| Crystal | Symmetry | observed | Theory | Remark | Longitudinal sound speed in the polycrystalline material [km/s] | Isotropic aggregate VS [km/s] | Elastic-constant Debye temperature TD [K] |
|---|---|---|---|---|---|---|---|
| Mg2BeHgZn2Te6 | C2, no. 5 | - | GGA-PBEsol | - | 3.566 | 1.832 | 197.7 |
| La2PdPtIn2Ga4 | C222, no. 21 | - | GGA-PBEsol | - | 4.159 | 2.201 | 268.1 |
| Mg2ScAg | F-43m, no. 216 | - | MACE-MPA-0 (machine-learned potential) | - | 4.885 | 2.629 | 318.1 |
| Ir2Si | Fm-3m | - | PET-OMAD-S (machine-learned potential) | - | 4.821 | 2.153 | 296.2 |
| cubic inverse perovskite Sr3SiO | - | - | DFT-LDA | - | 5.244 | 3.214 | 365.8 |
| CsBeAs | P-6m2, no. 187 | - | WC | - | 4.052 | 2.442 | 272.6 |
| CrFe4Co | F-43m | - | PET-OMat-S (machine-learned potential) | - | 5.626 | 3.395 | 492.8 |
| Cs2SrCaBr6 | Fm-3m | - | PET-MAD-S 1.6 (machine-learned potential) | - | 3.078 | 1.718 | 167.0 |
| Ga2Si2O7 | Fd-3m, no. 227 | - | MACE-MPA-0 (machine-learned potential) | - | 7.970 | 3.661 | 592.9 |
| Mn2FeIn | P4/mmm, no. 123 | - | GGA-PBEsol | - | 4.758 | 2.675 | 371.6 |
| In4AlGaP2Sb4 | P1 | - | PET-OMat-S (machine-learned potential) | - | 4.022 | 2.256 | 238.8 |
| Y2Cu2Zn | Immm, no. 71 | - | GGA-PBEsol | - | 4.232 | 1.986 | 249.7 |
| MgHfAu2 | Fm-3m, no. 225 | - | PET-OMAD-S (machine-learned potential) | - | 3.624 | 1.718 | 219.5 |
| VBiTe | Pmn21, no. 31 | - | GGA-PBEsol | not the ground state | 3.723 | 2.039 | 233.3 |
| CoGaSn | F-43m, no. 216 | - | PET-OMAD-S (machine-learned potential) | - | 4.564 | 2.347 | 306.0 |
| TiOsIrAl | F-43m, no. 216 | - | GGA-PBEsol | - | 5.827 | 3.318 | 456.9 |
| ordered Hf0.5Ti0.5Ta4Mo | P-1, no. 2 | - | r²SCAN | - | 4.325 | 2.068 | 265.1 |
| rock-salt SnP | - | - | PET-OMAD-S (machine-learned potential) | - | 4.781 | 2.701 | 324.6 |
| zinc-blende BP | - | Debye temperature = 985 K | PET-OMAD-S (machine-learned potential) | - | 10.60 | 6.666 | 966.9 |
| TaRuAl | Cmcm, no. 63 | - | GGA-PBEsol | - | 5.564 | 2.912 | 388.9 |
| In3BN4 | P-43m, no. 215 | - | PET-OMat-S (machine-learned potential) | - | 6.204 | 3.426 | 485.5 |
| ordered Ta0.5Nb3.5Al0.5Ga0.5Ge | P1, no. 1 | - | GGA-PBEsol | - | 6.035 | 3.390 | 439.3 |
| Ti3RuZnCd | I4/mmm, no. 139 | - | r²SCAN | - | 5.467 | 2.847 | 375.9 |
| Mg2Sc6Fe3Co | I4mm, no. 107 | - | GGA-PBEsol | - | 5.583 | 3.091 | 396.2 |